Computed values

We ran r2SCAN meta-GGA on TiO2 in Ama2 (using the GeO2 cell parameters) and found that its onset of the high-absorption region (α ≥ 10/μm) is 4.643 eV, its R at 589 nm is 11.39 %, its real part of the complex refractive index at 589 nm is 2.019, its imaginary part of the refractive index at 589 nm is 0.000, its real part of the complex refractive index at 193 nm is 2.010 and its imaginary part of the refractive index at 193 nm is 1.076. Experimentally, unstrained TiO2 (phase not stated) has a refractive index of 2.586.
When Sb2S3 in Fddd is calculated with DFT (PBEsol), the onset of the high-absorption region (α ≥ 10/μm) is 0.795 eV, the R at 589 nm is 47.09 %, the real part of the complex refractive index at 589 nm is 4.431, the imaginary part of the refractive index at 589 nm is 2.001, the real part of the complex refractive index at 193 nm is 0.980 and the imaginary part of the refractive index at 193 nm is 1.632. In experiments on Sb2S3 (amorphous), the refractive index is 3.148 (at 633 nm, ellipsometry).
We ran rVV10 on CS2 in Cmce (-2.4% biaxial strain in (001), no Poisson relaxation) and found that its onset of the high-absorption region (α ≥ 10/μm) is 2.810 eV, its R at 589 nm is 23.07 %, its real part of the complex refractive index at 589 nm is 2.849, its imaginary part of the refractive index at 589 nm is 0.000, its real part of the complex refractive index at 193 nm is 1.767 and its imaginary part of the refractive index at 193 nm is 0.269.
We ran DFT (PBEsol) on La2CdO4 in Cmce and found that its onset of the high-absorption region (α ≥ 10/μm) is 3.928 eV, its R at 589 nm is 16.31 %, its real part of the complex refractive index at 589 nm is 2.355, its imaginary part of the refractive index at 589 nm is 0.001, its real part of the complex refractive index at 193 nm is 2.064 and its imaginary part of the refractive index at 193 nm is 1.285.
We ran DFT (PBEsol) on Na2HCl in P4/mmm and found that its onset of the high-absorption region (α ≥ 10/μm) is 4.134 eV, its R at 589 nm is 8.059 %, its real part of the complex refractive index at 589 nm is 1.793, its imaginary part of the refractive index at 589 nm is 0.000, its real part of the complex refractive index at 193 nm is 1.380 and its imaginary part of the refractive index at 193 nm is 0.956.
When S in Cmcm is calculated with HLE17, the onset of the high-absorption region (α ≥ 10/μm) is 1.993 eV, the R at 589 nm is 32.48 %, the real part of the complex refractive index at 589 nm is 3.495, the imaginary part of the refractive index at 589 nm is 0.707, the real part of the complex refractive index at 193 nm is 1.549 and the imaginary part of the refractive index at 193 nm is 0.173. Experiment gives S (Fddd) a refractive index of 2.038 (native sulphur).
When AgBGeSe4 in I-4 is calculated with vdW-DF2, the onset of the high-absorption region (α ≥ 10/μm) is 1.238 eV, the R at 589 nm is 31.57 %, the real part of the complex refractive index at 589 nm is 2.478, the imaginary part of the refractive index at 589 nm is 1.546, the real part of the complex refractive index at 193 nm is 1.761 and the imaginary part of the refractive index at 193 nm is 1.747.
We ran OFR2 on Cd3GeS3Te in Amm2 and found that its onset of the high-absorption region (α ≥ 10/μm) is 2.067 eV, its R at 589 nm is 32.88 %, its real part of the complex refractive index at 589 nm is 3.612, its imaginary part of the refractive index at 589 nm is 0.503, its real part of the complex refractive index at 193 nm is 1.747 and its imaginary part of the refractive index at 193 nm is 1.964.
When Sb4S2Se3Te in Pm (using the In4S2Se3Te cell parameters) is calculated with HSE06+D3(BJ), the onset of the high-absorption region (α ≥ 10/μm) is 1.254 eV, the R at 589 nm is 60.90 %, the real part of the complex refractive index at 589 nm is 6.203, the imaginary part of the refractive index at 589 nm is 3.403, the real part of the complex refractive index at 193 nm is 0.941 and the imaginary part of the refractive index at 193 nm is 1.668.
When CuAu-type CuGaTe2 is calculated with mBEEF, the onset of the high-absorption region (α ≥ 10/μm) is 1.335 eV, the R at 589 nm is 30.58 %, the real part of the complex refractive index at 589 nm is 3.191, the imaginary part of the refractive index at 589 nm is 0.907, the real part of the complex refractive index at 193 nm is 1.879 and the imaginary part of the refractive index at 193 nm is 2.093. In experiments on CuGaTe2 (chalcopyrite, I-42d), the refractive index is 3.3.
We ran GW (G₀W₀@PBEsol) on Ag2HgSiS4 in Pmn21 (-1.5% biaxial strain in the (001) plane) and found that its onset of the high-absorption region (α ≥ 10/μm) is 2.800 eV, its R at 589 nm is 22.95 %, its real part of the complex refractive index at 589 nm is 2.832, its imaginary part of the refractive index at 589 nm is 0.135, its real part of the complex refractive index at 193 nm is 2.349 and its imaginary part of the refractive index at 193 nm is 1.494.
When PbSiO3 in Pmmn (on the lattice of PbCO3) is calculated with rev-vdW-DF2, the onset of the high-absorption region (α ≥ 10/μm) is 3.750 eV, the R at 589 nm is 17.37 %, the real part of the complex refractive index at 589 nm is 2.429, the imaginary part of the refractive index at 589 nm is 0.000, the real part of the complex refractive index at 193 nm is 2.356 and the imaginary part of the refractive index at 193 nm is 1.349. Experiment gives unstrained PbSiO3 (monoclinic) a refractive index of 1.961 (at 589 nm, single value).
We ran LAK on Rb2Ag2ZrSe4 in C222 (1 GPa) and found that its onset of the high-absorption region (α ≥ 10/μm) is 3.031 eV, its R at 589 nm is 18.70 %, its real part of the complex refractive index at 589 nm is 2.524, its imaginary part of the refractive index at 589 nm is 0.000, its real part of the complex refractive index at 193 nm is 1.862 and its imaginary part of the refractive index at 193 nm is 1.044.
When MgPb5Se6 in R32 is calculated with r2SCAN meta-GGA, the onset of the high-absorption region (α ≥ 10/μm) is 2.209 eV, the R at 589 nm is 33.68 %, the real part of the complex refractive index at 589 nm is 3.719, the imaginary part of the refractive index at 589 nm is 0.403, the real part of the complex refractive index at 193 nm is 1.029 and the imaginary part of the refractive index at 193 nm is 1.624.
We ran r2SCAN meta-GGA on LaYTa2O8 in P2 and found that its onset of the high-absorption region (α ≥ 10/μm) is 5.026 eV, its R at 589 nm is 13.72 %, its real part of the complex refractive index at 589 nm is 2.176, its imaginary part of the refractive index at 589 nm is 0.000, its real part of the complex refractive index at 193 nm is 2.507 and its imaginary part of the refractive index at 193 nm is 1.035.
We ran HSE06 hybrid DFT on Cd3ZnS4 in R-3m (at 12 GPa) and found that its onset of the high-absorption region (α ≥ 10/μm) is 3.907 eV, its R at 589 nm is 23.39 %, its real part of the complex refractive index at 589 nm is 2.873, its imaginary part of the refractive index at 589 nm is 0.008, its real part of the complex refractive index at 193 nm is 2.023 and its imaginary part of the refractive index at 193 nm is 2.716.
We ran CAM-B3LYP on Ge4SO7 in R3 and found that its onset of the high-absorption region (α ≥ 10/μm) is 4.639 eV, its R at 589 nm is 13.62 %, its real part of the complex refractive index at 589 nm is 2.170, its imaginary part of the refractive index at 589 nm is 0.000, its real part of the complex refractive index at 193 nm is 2.459 and its imaginary part of the refractive index at 193 nm is 0.516.
We ran HSE06 hybrid DFT on Pb3CdSe4 in Amm2 (1 GPa) and found that its onset of the high-absorption region (α ≥ 10/μm) is 1.904 eV, its R at 589 nm is 46.69 %, its real part of the complex refractive index at 589 nm is 5.113, its real part of the complex refractive index at 193 nm is 1.142 and its imaginary part of the refractive index at 193 nm is 1.952.
When Zn5SeTe4 in I-4 (using the Zn5STe4 cell parameters) is calculated with GW (G₀W₀@r2SCAN), the onset of the high-absorption region (α ≥ 10/μm) is 3.562 eV, the R at 589 nm is 22.98 %, the real part of the complex refractive index at 589 nm is 2.842, the imaginary part of the refractive index at 589 nm is 0.000, the real part of the complex refractive index at 193 nm is 1.958 and the imaginary part of the refractive index at 193 nm is 2.503.
When LiAgCrO4 in I-4 (+3.6% axial strain along [001] at fixed cross-section) is calculated with GW (G₀W₀@HSE06), the onset of the high-absorption region (α ≥ 10/μm) is 4.895 eV, the R at 589 nm is 10.27 %, the real part of the complex refractive index at 589 nm is 1.943, the imaginary part of the refractive index at 589 nm is 0.000, the real part of the complex refractive index at 193 nm is 1.847 and the imaginary part of the refractive index at 193 nm is 0.515.
We ran M08-HX on In4Al2Sb3As3 in P-4m2 (-1.2% (001) biaxial strain) and found that its onset of the high-absorption region (α ≥ 10/μm) is 3.655 eV, its R at 589 nm is 22.61 %, its real part of the complex refractive index at 589 nm is 2.813, its real part of the complex refractive index at 193 nm is 4.008 and its imaginary part of the refractive index at 193 nm is 2.567.
We ran r2SCAN50 on CuNCO in Pm and found that its onset of the high-absorption region (α ≥ 10/μm) is 5.628 eV, its R at 589 nm is 12.74 %, its real part of the complex refractive index at 589 nm is 2.110, its imaginary part of the refractive index at 589 nm is 0.000, its real part of the complex refractive index at 193 nm is 3.068 and its imaginary part of the refractive index at 193 nm is 0.623.
We ran r2SCAN meta-GGA on CaH2 in P42/mnm and found that its onset of the high-absorption region (α ≥ 10/μm) is 4.315 eV, its R at 589 nm is 9.014 %, its real part of the complex refractive index at 589 nm is 1.858, its imaginary part of the refractive index at 589 nm is 0.000, its real part of the complex refractive index at 193 nm is 1.827 and its imaginary part of the refractive index at 193 nm is 0.493.
When cinnabar CdTe (sheared by +1.2% between the [11-20] and [0001] axes) is calculated with r2SCAN meta-GGA, the onset of the high-absorption region (α ≥ 10/μm) is 2.391 eV, the R at 589 nm is 33.62 %, the real part of the complex refractive index at 589 nm is 3.741, the imaginary part of the refractive index at 589 nm is 0.255, the real part of the complex refractive index at 193 nm is 1.193 and the imaginary part of the refractive index at 193 nm is 2.043. In the lab, unstrained CdTe (zincblende, F-43m) shows a refractive index of 2.7 (298 K).
We ran r2SCAN-L on Mg2HgO3 in P2/m (using the Mg2CdO3 cell parameters) and found that its onset of the high-absorption region (α ≥ 10/μm) is 2.500 eV, its R at 589 nm is 18.99 %, its real part of the complex refractive index at 589 nm is 2.500, its imaginary part of the refractive index at 589 nm is 0.306, its real part of the complex refractive index at 193 nm is 1.598 and its imaginary part of the refractive index at 193 nm is 0.820.
We ran DD-RSH-CAM on LaCuS2 in P63/mmc and found that its onset of the high-absorption region (α ≥ 10/μm) is 4.474 eV, its R at 589 nm is 13.12 %, its real part of the complex refractive index at 589 nm is 2.136, its imaginary part of the refractive index at 589 nm is 0.000, its real part of the complex refractive index at 193 nm is 2.538 and its imaginary part of the refractive index at 193 nm is 0.900.
We ran rev-vdW-DF2 on InSiTe3 in P-31m (+4.5% shear strain between [11-20] and [1-100]) and found that its onset of the high-absorption region (α ≥ 10/μm) is 1.166 eV, its R at 589 nm is 41.77 %, its real part of the complex refractive index at 589 nm is 3.752, its imaginary part of the refractive index at 589 nm is 1.787, its real part of the complex refractive index at 193 nm is 0.954 and its imaginary part of the refractive index at 193 nm is 2.304.
When NaZrPO5 in C2/c is calculated with DD-r2SCANH, the onset of the high-absorption region (α ≥ 10/μm) is 7.901 eV, the R at 589 nm is 6.103 %, the real part of the complex refractive index at 589 nm is 1.656, the imaginary part of the refractive index at 589 nm is 0.000, the real part of the complex refractive index at 193 nm is 1.855 and the imaginary part of the refractive index at 193 nm is 0.000.
When Cd3HgS4 in Amm2 (+1.5% biaxial strain in (010), no Poisson relaxation) is calculated with mBJ, the onset of the high-absorption region (α ≥ 10/μm) is 3.024 eV, the R at 589 nm is 17.86 %, the real part of the complex refractive index at 589 nm is 2.461, the imaginary part of the refractive index at 589 nm is 0.077, the real part of the complex refractive index at 193 nm is 2.032 and the imaginary part of the refractive index at 193 nm is 1.093.
We ran HSE06 hybrid DFT on YO2 in C2/m and found that its onset of the high-absorption region (α ≥ 10/μm) is 6.257 eV, its R at 589 nm is 9.648 %, its real part of the complex refractive index at 589 nm is 1.901, its imaginary part of the refractive index at 589 nm is 0.000, its real part of the complex refractive index at 193 nm is 2.335 and its imaginary part of the refractive index at 193 nm is 0.194.
We ran HSE06+D3 on GaAlSe2 in P-6m2 and found that its onset of the high-absorption region (α ≥ 10/μm) is 3.567 eV, its R at 589 nm is 20.41 %, its real part of the complex refractive index at 589 nm is 2.648, its imaginary part of the refractive index at 589 nm is 0.000, its real part of the complex refractive index at 193 nm is 2.318 and its imaginary part of the refractive index at 193 nm is 2.303.
When Li3N in Cmcm is calculated with mBJ, the onset of the high-absorption region (α ≥ 10/μm) is 4.340 eV, the R at 589 nm is 11.05 %, the real part of the complex refractive index at 589 nm is 1.996, the imaginary part of the refractive index at 589 nm is 0.000, the real part of the complex refractive index at 193 nm is 2.047 and the imaginary part of the refractive index at 193 nm is 1.674. In the lab, Li3N (P6/mmm) shows a refractive index of 2.12 (at 589 nm, only one index listed).